Simulation summary

Task: estimate the r2SCAN+SOC result for Cr1 Mn1 Nb1 Ta1 (space group P4mm).
Answer: orbital moments (spins along c, Mn) 0.010 μB, orbital moments (spins along a, Ta) -0.020 μB and orbital moments (spins along a, Nb) -0.011 μB

Task: estimate the r2SCAN+rVV10 result for Ni2IrTe6 (space group P-31m).
Answer: quadrupole coupling size (Ir) 173 MHz and highest NQR line (Ir) 86.3 MHz

Task: estimate the r2SCAN+rVV10 result for Al1 La3 O1 (space group Cmcm).
Answer: volume 25.5 Å³ per atom

Q: What does r2SCAN give for Au2 Lu1 (space group I4/mmm)?
A: The field gradient Vzz (Au) is -13.6 ×10²¹ V/m² and the field gradient's asymmetry (Au) is 0.00.

When Cu2CdSiS4 (Pmn21) is measured, the band gap is 2.45 eV (wurtz-stannite, 300 K, indirect).
Q: What does G0W0 from r2SCAN, plus r2SCAN's shift by spin-orbit coupling give for wurtz-stannite Cu₂CdSiS₄ (r²SCAN-relaxed geometry)?
A: The calculated band gap is 2.34 eV.

Q: What does r2SCAN give for Al4 Co1 Pt3 Y2 (space group P4̄m2)?
A: The field gradient Vzz (Co) is 0.82 ×10²¹ V/m², the quadrupole coupling size (Co) is 8.38 MHz and the highest NQR line (Co) is 1.79 MHz.

Task: estimate the HSE06+SOC result for p-type carriers in Cu1 Pt1 Rh1 S4 (space group Imma).
Answer: Seebeck coefficient at 900 K (doping 1e+18 per cm³) 614 μV/K, Seebeck coefficient at 900 K (doping 1e+19 per cm³) 651 μV/K, Seebeck coefficient at 900 K (doping 1e+20 per cm³) 455 μV/K and Seebeck coefficient at 900 K (doping 1e+21 per cm³) 254 μV/K

Q: What does r2SCAN give for Au1 Cu2 Pt1 (space group Cmmm)?
A: The field gradient Vzz (Au) is 11.0 ×10²¹ V/m², the field gradient's asymmetry (Au) is 0.98, the quadrupole coupling size (Au) is 146 MHz and the highest NQR line (Au) is 84.0 MHz.

Task: estimate the r2SCAN+rVV10 with HSE06 band edges result for the Ge (110) (Fd3̄m)/AlP (110) (F4̄3m) heterojunction (remark: this method missed its lab check).
Answer: conduction offset (film less substrate) 0.30 eV

Q: What does r2SCAN+U give for F6 In1 O2 W2 (space group Cm)?
A: The states at the Fermi level per eV per atom of its element (In 5s) is 0.001, the states at the Fermi level per eV per atom of its element (In 5p) is 0.005, the states at the Fermi level per eV per atom of its element (W 5d) is 0.25, the states at the Fermi level per eV per atom of its element (O 2p) is 0.062 and the states at the Fermi level per eV per atom of its element (F 2p) is 0.011.

Q: What does r2SCAN give for Ag2 In1 Se4 Te1 (space group I4̄m2)?
A: The daylight through a 10 nm film is 32 %.

Q: What does HSE06+SOC give for conduction electrons in Bi4 Se3 Te3 (space group Cm)?
A: The Seebeck coefficient at 900 K (doping 1e+18 per cm³) is -31 μV/K.

Q: What does HSE06 give for Bi1 O6 Pt1 Sr1 (space group P312)?
A: The calculated band gap is 0.55 eV.

Q: What does r2SCAN give for Nb1 Pt1 Rh1 Zn1 (space group I4̄m2)?
A: The field gradient Vzz (Pt) is -3.10 ×10²¹ V/m² and the field gradient's asymmetry (Pt) is 0.00.

Task: estimate the r2SCAN result for Au1 Ba1 Si1 (space group P2₁3).
Answer: quadrupole coupling size (Au) 555 MHz and highest NQR line (Au) 278 MHz

Task: estimate the r2SCAN result for Ir2 N1 W3 (space group P4₁32).
Answer: field gradient Vzz (Ir) 3.64 ×10²¹ V/m², field gradient's asymmetry (Ir) 0.00, quadrupole coupling size (Ir) 71.8 MHz and highest NQR line (Ir) 35.9 MHz